DFT results

Co3InSn2 [P6/mmm]
functional: r2SCAN
interband contribution to ε2 at 3 eV: 13
interband contribution to ε2 at 5 eV: 13

MgHf3N [Cmcm]
functional: r2SCAN
interband contribution to ε2 at 0.5 eV: 35
interband contribution to ε2 at 0.75 eV: 29
interband contribution to ε2 at 1 eV: 20
interband contribution to ε2 at 1.25 eV: 22
interband contribution to ε2 at 1.5 eV: 19
interband contribution to ε2 at 2 eV: 19

IrGa2Sn [Cmcm]
functional: r2SCAN
interband contribution to ε2 at 0.5 eV: 22
interband contribution to ε2 at 0.75 eV: 24
interband contribution to ε2 at 1 eV: 40
interband contribution to ε2 at 1.25 eV: 34
interband contribution to ε2 at 1.5 eV: 30
interband contribution to ε2 at 2 eV: 25

La3AgN [Cmcm]
functional: r2SCAN+rVV10
interband contribution to ε2 at 0.5 eV: 70
interband contribution to ε2 at 0.75 eV: 52
interband contribution to ε2 at 1 eV: 34
interband contribution to ε2 at 1.25 eV: 22
interband contribution to ε2 at 1.5 eV: 20
interband contribution to ε2 at 2 eV: 11

AuNb2Te4 [P3m1]
functional: r2SCAN+rVV10
interband contribution to ε2 at 3 eV: 12
interband contribution to ε2 at 5 eV: 9.7

ScAgGa6 [Cmmm]
functional: r2SCAN
interband contribution to ε2 at 0.5 eV: 106
interband contribution to ε2 at 0.75 eV: 92
interband contribution to ε2 at 1 eV: 74
interband contribution to ε2 at 1.25 eV: 59
interband contribution to ε2 at 1.5 eV: 50
interband contribution to ε2 at 2 eV: 32

Zr2Si [I4/mmm]
functional: r2SCAN
interband contribution to ε2 at 3 eV: 14
interband contribution to ε2 at 5 eV: 8.9

ZrIr [Cmcm]
functional: r2SCAN
interband contribution to ε2 at 3 eV: 16
interband contribution to ε2 at 5 eV: 15

HfIr [Cmcm]
functional: r2SCAN
interband contribution to ε2 at 0.5 eV: 37
interband contribution to ε2 at 0.75 eV: 36
interband contribution to ε2 at 1 eV: 24
interband contribution to ε2 at 1.25 eV: 25
interband contribution to ε2 at 1.5 eV: 24
interband contribution to ε2 at 2 eV: 23

Mo2RhPt5 [Amm2]
functional: r2SCAN
interband contribution to ε2 at 0.5 eV: 103
interband contribution to ε2 at 0.75 eV: 60
interband contribution to ε2 at 1 eV: 60
interband contribution to ε2 at 1.25 eV: 52
interband contribution to ε2 at 1.5 eV: 53
interband contribution to ε2 at 2 eV: 39

W5Mo4Cr [P4/mmm]
functional: r2SCAN
interband contribution to ε2 at 3 eV: 24
interband contribution to ε2 at 5 eV: 24

Ba2Ag15Sn2 [R-3m]
functional: r2SCAN
interband contribution to ε2 at 0.5 eV: 110
interband contribution to ε2 at 0.75 eV: 76
interband contribution to ε2 at 1 eV: 51
interband contribution to ε2 at 1.25 eV: 33
interband contribution to ε2 at 1.5 eV: 20
interband contribution to ε2 at 2 eV: 11

Y2RuCuC [P4/mmm]
functional: r2SCAN
interband contribution to ε2 at 3 eV: 9.2
interband contribution to ε2 at 5 eV: 7.6

Sc3Au2Zn [P-3m1]
functional: r2SCAN
interband contribution to ε2 at 3 eV: 9.0
interband contribution to ε2 at 5 eV: 7.3

Mg5AuZn4 [P4/mmm]
functional: r2SCAN
interband contribution to ε2 at 3 eV: 5.9
interband contribution to ε2 at 5 eV: 1.6

VCrFe6 [Pm-3]
functional: r2SCAN
interband contribution to ε2 at 3 eV: 22
interband contribution to ε2 at 5 eV: 7.8

Sc4HfN5 [Immm]
functional: r2SCAN
interband contribution to ε2 at 0.5 eV: 4.4
interband contribution to ε2 at 0.75 eV: 1.3
interband contribution to ε2 at 1 eV: 0.54
interband contribution to ε2 at 1.25 eV: 0.28
interband contribution to ε2 at 1.5 eV: 0.16
interband contribution to ε2 at 2 eV: 0.09

ScZrMo4 [F-43m]
functional: r2SCAN
interband contribution to ε2 at 3 eV: 21
interband contribution to ε2 at 5 eV: 15

NbPd2 [I4/mmm]
functional: r2SCAN
interband contribution to ε2 at 0.5 eV: 11
interband contribution to ε2 at 0.75 eV: 26
interband contribution to ε2 at 1 eV: 18
interband contribution to ε2 at 1.25 eV: 14
interband contribution to ε2 at 1.5 eV: 18
interband contribution to ε2 at 2 eV: 20

Sc3HfZn4 [P4/mmm]
functional: r2SCAN
interband contribution to ε2 at 0.5 eV: 29
interband contribution to ε2 at 0.75 eV: 7.9
interband contribution to ε2 at 1 eV: 12
interband contribution to ε2 at 1.25 eV: 20
interband contribution to ε2 at 1.5 eV: 24
interband contribution to ε2 at 2 eV: 20

SrAu2Ga [R-3m]
functional: r2SCAN
interband contribution to ε2 at 3 eV: 5.6
interband contribution to ε2 at 5 eV: 4.4

CoPt6Zn [P4/mmm]
functional: r2SCAN
interband contribution to ε2 at 0.5 eV: 43
interband contribution to ε2 at 0.75 eV: 54
interband contribution to ε2 at 1 eV: 60
interband contribution to ε2 at 1.25 eV: 44
interband contribution to ε2 at 1.5 eV: 43
interband contribution to ε2 at 2 eV: 27

La2Ga5Al [Amm2]
functional: r2SCAN
interband contribution to ε2 at 3 eV: 13
interband contribution to ε2 at 5 eV: 11

Hf3WAl8 [R3m]
functional: r2SCAN
interband contribution to ε2 at 0.5 eV: 88
interband contribution to ε2 at 0.75 eV: 39
interband contribution to ε2 at 1 eV: 35
interband contribution to ε2 at 1.25 eV: 28
interband contribution to ε2 at 1.5 eV: 24
interband contribution to ε2 at 2 eV: 24